Computed values

Formula	Space group	System	Theory	Remark	Result
OsTaTe4	Pmn21, orthorhombic	r2SCAN-optimized geometry with lattice parameters a < b < c	DFT-PBEsol	without dispersion, so weakly bound layers or chains may lie too far apart	ρλ along the a axis at constant λ 30.5 ×10⁻¹⁶ Ω m²; b-axis ρ₀λ figure of merit in the constant-mean-free-path approximation 109 ×10⁻¹⁶ Ω m²; c-axis ρ₀λ figure of merit in the constant-mean-free-path approximation 241 ×10⁻¹⁶ Ω m²; resistivity × mean free path (constant MFP, based on direction-averaged conductivity) 65.1 ×10⁻¹⁶ Ω m²
Ni4P2Y	P42/mnm, tetragonal	r2SCAN-relaxed structure	r2SCAN+SOC	-	ρλ along the a axis at constant λ 20.3 ×10⁻¹⁶ Ω m²; c-axis ρ₀λ figure of merit in the constant-mean-free-path approximation 13.0 ×10⁻¹⁶ Ω m²; resistivity × mean free path (constant MFP, based on direction-averaged conductivity) 17.1 ×10⁻¹⁶ Ω m²
LaRu2Si2	I4/mmm, tetragonal	r2SCAN-relaxed structure	r2SCAN+SOC	-	ρλ along the a axis at constant λ 25.1 ×10⁻¹⁶ Ω m²; c-axis ρ₀λ figure of merit in the constant-mean-free-path approximation 10.3 ×10⁻¹⁶ Ω m²; resistivity × mean free path (constant MFP, based on direction-averaged conductivity) 17.0 ×10⁻¹⁶ Ω m²
TiNi2Cu	Pmmn	with the a axis shorter than b	DFT-PBEsol	not checked against measurements	ρλ along the a axis at constant λ 8.91 ×10⁻¹⁶ Ω m²; b-axis ρ₀λ figure of merit in the constant-mean-free-path approximation 9.88 ×10⁻¹⁶ Ω m²; c-axis ρ₀λ figure of merit in the constant-mean-free-path approximation 22.2 ×10⁻¹⁶ Ω m²; ρλ averaged over directions at constant λ 11.6 ×10⁻¹⁶ Ω m²
SiTa2V3	P63/mmc, hexagonal	r2SCAN-relaxed structure	r2SCAN+SOC	-	ρλ along the a axis at constant λ 15.8 ×10⁻¹⁶ Ω m²; c-axis ρ₀λ figure of merit in the constant-mean-free-path approximation 9.66 ×10⁻¹⁶ Ω m²; resistivity × mean free path (constant MFP, based on direction-averaged conductivity) 13.0 ×10⁻¹⁶ Ω m²
Pt3Zr5	P63/mcm, hexagonal	r2SCAN-relaxed structure	r2SCAN+SOC	-	ρλ along the a axis at constant λ 32.6 ×10⁻¹⁶ Ω m²; c-axis ρ₀λ figure of merit in the constant-mean-free-path approximation 18.8 ×10⁻¹⁶ Ω m²; resistivity × mean free path (constant MFP, based on direction-averaged conductivity) 26.2 ×10⁻¹⁶ Ω m²
B2 AlRh	Pm-3m, cubic	-	r2SCAN+SOC	not checked against measurements	ρλ at constant λ 17.4 ×10⁻¹⁶ Ω m²
Ir2Si2Y	I4/mmm, tetragonal	-	TASK	not checked against measurements	ρλ along the a axis at constant λ 21.3 ×10⁻¹⁶ Ω m²; c-axis ρ₀λ figure of merit in the constant-mean-free-path approximation 12.5 ×10⁻¹⁶ Ω m²; ρλ averaged over directions at constant λ 17.3 ×10⁻¹⁶ Ω m²
face-centered cubic Li	-	r2SCAN-relaxed structure	DFT-PBEsol	-	ρλ at constant λ 9.66 ×10⁻¹⁶ Ω m²
CsCl-type LiPd	Pm-3m	r2SCAN structure	LAK	-	ρλ at constant λ 10.8 ×10⁻¹⁶ Ω m²
BNi2	I4/mcm, tetragonal	r2SCAN-relaxed structure	DFT-HSE06	-	ρλ along the a axis at constant λ 8.94 ×10⁻¹⁶ Ω m²; c-axis ρ₀λ figure of merit in the constant-mean-free-path approximation 6.10 ×10⁻¹⁶ Ω m²; resistivity × mean free path (constant MFP, based on direction-averaged conductivity) 7.74 ×10⁻¹⁶ Ω m²
BaCd	Pm-3m, cubic	r2SCAN-relaxed structure	DFT-HSE06	-	ρλ at constant λ 16.3 ×10⁻¹⁶ Ω m²
BaSn	Cmcm, orthorhombic	relaxed using the r2SCAN functional, c the shortest axis and b the longest	r2SCAN+SOC	-	ρλ along the a axis at constant λ 82.2 ×10⁻¹⁶ Ω m²; b-axis ρ₀λ figure of merit in the constant-mean-free-path approximation 245 ×10⁻¹⁶ Ω m²; c-axis ρ₀λ figure of merit in the constant-mean-free-path approximation 49.9 ×10⁻¹⁶ Ω m²; resistivity × mean free path (constant MFP, based on direction-averaged conductivity) 82.7 ×10⁻¹⁶ Ω m²
α-MoSi2	I4/mmm, tetragonal	-	RPBE	not checked against measurements	ρλ along the a axis at constant λ 62.0 ×10⁻¹⁶ Ω m²; c-axis ρ₀λ figure of merit in the constant-mean-free-path approximation 45.1 ×10⁻¹⁶ Ω m²; ρλ averaged over directions at constant λ 55.1 ×10⁻¹⁶ Ω m²
AlB2-type B2Ta	-	r2SCAN-relaxed structure	LAK	-	ρλ along the a axis at constant λ 5.82 ×10⁻¹⁶ Ω m²; c-axis ρ₀λ figure of merit in the constant-mean-free-path approximation 5.43 ×10⁻¹⁶ Ω m²; resistivity × mean free path (constant MFP, based on direction-averaged conductivity) 5.69 ×10⁻¹⁶ Ω m²
B2 ScCu	Pm-3m	-	r2SCAN+SOC	not checked against measurements	ρλ at constant λ 9.34 ×10⁻¹⁶ Ω m²
Ga2NV3	P4132, cubic	r2SCAN-relaxed structure	LAK	a lower, magnetic state may exist	ρλ at constant λ 46.0 ×10⁻¹⁶ Ω m²
GeNiTi	Pnma, orthorhombic	r2SCAN-relaxed structure, b < a < c	r2SCAN+SOC	-	ρλ along the a axis at constant λ 191 ×10⁻¹⁶ Ω m²; b-axis ρ₀λ figure of merit in the constant-mean-free-path approximation 83.0 ×10⁻¹⁶ Ω m²; c-axis ρ₀λ figure of merit in the constant-mean-free-path approximation 139 ×10⁻¹⁶ Ω m²; resistivity × mean free path (constant MFP, based on direction-averaged conductivity) 123 ×10⁻¹⁶ Ω m²
Mo3Te3Tl	P63/m, hexagonal	r2SCAN-relaxed structure	LAK	without dispersion, so weakly bound layers or chains may lie too far apart; its Fermi surface is small, so slight doping could change this greatly	ρλ along the a axis at constant λ 8730 ×10⁻¹⁶ Ω m²; c-axis ρ₀λ figure of merit in the constant-mean-free-path approximation 52.9 ×10⁻¹⁶ Ω m²; resistivity × mean free path (constant MFP, based on direction-averaged conductivity) 157 ×10⁻¹⁶ Ω m²
B3C2Nb4	Cmcm, orthorhombic	relaxed using the r2SCAN functional, c the shortest axis and b the longest	DFT-r2SCAN	-	ρλ along the a axis at constant λ 16.3 ×10⁻¹⁶ Ω m²; b-axis ρ₀λ figure of merit in the constant-mean-free-path approximation 60.8 ×10⁻¹⁶ Ω m²; c-axis ρ₀λ figure of merit in the constant-mean-free-path approximation 15.6 ×10⁻¹⁶ Ω m²; resistivity × mean free path (constant MFP, based on direction-averaged conductivity) 21.1 ×10⁻¹⁶ Ω m²
Ga6Y	P4/nbm, tetragonal	r2SCAN-relaxed structure	LAK	-	ρλ along the a axis at constant λ 20.9 ×10⁻¹⁶ Ω m²; c-axis ρ₀λ figure of merit in the constant-mean-free-path approximation 57.9 ×10⁻¹⁶ Ω m²; resistivity × mean free path (constant MFP, based on direction-averaged conductivity) 26.6 ×10⁻¹⁶ Ω m²
NiP3W2	C2/m, monoclinic	r2SCAN-relaxed structure, b < c < a	DFT-PBEsol	-	resistivity × mean free path (constant MFP, based on direction-averaged conductivity) 21.4 ×10⁻¹⁶ Ω m²
hexagonal ReB2	P63/mmc	-	TASK	not checked against measurements	ρλ along the a axis at constant λ 17.8 ×10⁻¹⁶ Ω m²; c-axis ρ₀λ figure of merit in the constant-mean-free-path approximation 6.45 ×10⁻¹⁶ Ω m²; ρλ averaged over directions at constant λ 11.2 ×10⁻¹⁶ Ω m²
CuGe2La	Cmcm, orthorhombic	relaxed using the r2SCAN functional, c the shortest axis and b the longest	DFT-PBEsol	-	ρλ along the a axis at constant λ 21.7 ×10⁻¹⁶ Ω m²; b-axis ρ₀λ figure of merit in the constant-mean-free-path approximation 33.2 ×10⁻¹⁶ Ω m²; c-axis ρ₀λ figure of merit in the constant-mean-free-path approximation 22.7 ×10⁻¹⁶ Ω m²; resistivity × mean free path (constant MFP, based on direction-averaged conductivity) 24.9 ×10⁻¹⁶ Ω m²
AuGeLi2	F-43m, cubic	r2SCAN-relaxed structure	r2SCAN+SOC	-	ρλ at constant λ 11.3 ×10⁻¹⁶ Ω m²
La7Ni3	P63mc, hexagonal	r2SCAN-relaxed structure	LAK	-	ρλ along the a axis at constant λ 37.6 ×10⁻¹⁶ Ω m²; c-axis ρ₀λ figure of merit in the constant-mean-free-path approximation 24.9 ×10⁻¹⁶ Ω m²; resistivity × mean free path (constant MFP, based on direction-averaged conductivity) 32.1 ×10⁻¹⁶ Ω m²
CoO2Pt	R-3m, rhombohedral	r2SCAN-relaxed structure	r2SCAN+SOC	-	ρλ along the a axis at constant λ 15.0 ×10⁻¹⁶ Ω m²; c-axis ρ₀λ figure of merit in the constant-mean-free-path approximation 37200 ×10⁻¹⁶ Ω m²; resistivity × mean free path (constant MFP, based on direction-averaged conductivity) 22.5 ×10⁻¹⁶ Ω m²
epsilon-NTa	P-62m, hexagonal	r2SCAN-relaxed structure	DFT-PBEsol	-	ρλ along the a axis at constant λ 33.2 ×10⁻¹⁶ Ω m²; c-axis ρ₀λ figure of merit in the constant-mean-free-path approximation 36.5 ×10⁻¹⁶ Ω m²; resistivity × mean free path (constant MFP, based on direction-averaged conductivity) 34.3 ×10⁻¹⁶ Ω m²
Bi2CoHf6	P-62m, hexagonal	r2SCAN-relaxed structure	DFT-PBEsol	-	ρλ along the a axis at constant λ 59.0 ×10⁻¹⁶ Ω m²; c-axis ρ₀λ figure of merit in the constant-mean-free-path approximation 7.61 ×10⁻¹⁶ Ω m²; resistivity × mean free path (constant MFP, based on direction-averaged conductivity) 18.2 ×10⁻¹⁶ Ω m²
Ba5Ga5Sn	P-6m2, hexagonal	r2SCAN-relaxed structure	r2SCAN+SOC	-	ρλ along the a axis at constant λ 36.3 ×10⁻¹⁶ Ω m²; c-axis ρ₀λ figure of merit in the constant-mean-free-path approximation 44.2 ×10⁻¹⁶ Ω m²; resistivity × mean free path (constant MFP, based on direction-averaged conductivity) 38.6 ×10⁻¹⁶ Ω m²
Al2Ge2Sr	P-3m1, trigonal	r2SCAN-relaxed structure	r2SCAN+SOC	its Fermi surface is small, so slight doping could change this greatly; it has a gap, or nearly one, in some functional, so may be no metal	ρλ along the a axis at constant λ 202 ×10⁻¹⁶ Ω m²; c-axis ρ₀λ figure of merit in the constant-mean-free-path approximation 546 ×10⁻¹⁶ Ω m²; resistivity × mean free path (constant MFP, based on direction-averaged conductivity) 256 ×10⁻¹⁶ Ω m²
In3Mg	Pm-3m, cubic	-	LAK	not checked against measurements	ρλ at constant λ 9.45 ×10⁻¹⁶ Ω m²